Simulation summary

| Crystal | Case | Functional | Remark | Energy of the heaped or upright form less the flat-lying form [eV] |
|---|---|---|---|---|
| Re_6/ML-MoSe2 (ML = monolayer) | adsorbed without reacting with the surface | rev-vdW-DF2 | the same calculation in r2SCAN+rVV10 missed its lab check | -2.87 |
| a 4-atom Ni cluster on monolayer MoTe2 | unreacted with the surface | HSE06+D3(BJ)//r²SCAN+rVV10 | the same calculation in r2SCAN+rVV10 missed its lab check; an atom lies within the surface; rests on an intact structure that is metastable against reacting with the surface; the flat form isn't level | 1.18 |
| Co_5 cluster adsorbed on the α-cristobalite SiO2(101) surface at a coverage of 4.9 single silanols/nm² | adsorbed without reacting with the surface | r²SCAN+rVV10 | this method missed its lab check; may include a change of the surface itself; rests on an intact structure that is metastable against reacting with the surface; the flat form isn't level | -0.75 |
| supported Co_5 cluster on the θ-TaN(0001) surface with a complete NH layer in the next N positions | adsorbed without reacting with the surface | GGA-PBEsol | the same calculation in r2SCAN+rVV10 missed its lab check; rests on an intact structure that is metastable against reacting with the surface; an idealized termination | -0.73 |
| In_3/RuO2(110) (clean surface) | adsorbed without reacting with the surface | GGA-PBEsol | the same calculation in r2SCAN+rVV10 missed its lab check; the slab's magnetism may be an artefact | 0.88 |
| Mn_5 adsorbed on C54-phase TiSi2(001), clean surface | adsorbed without reacting with the surface | GGA-PBEsol | the same calculation in r2SCAN+rVV10 missed its lab check; rests on an intact structure that is metastable against reacting with the surface; the thin slab distorts; the surface is metastable, as it has a lower form | 0.17 |
| 5-atom manganese cluster on the (111) surface of aluminum | adsorbed without reacting with the surface | GGA-PBEsol | the same calculation in r2SCAN+rVV10 missed its lab check; rests on an intact structure that is metastable against reacting with the surface | 0.22 |
| 4-atom Au nanocluster on Mo(110) with O occupying threefold hollows in a (2×1) superstructure at 50% of a monolayer | adsorbed without reacting with the surface | r²SCAN+rVV10 | this method missed its lab check; a larger cell may hold a lower, longer shape | -1.07 |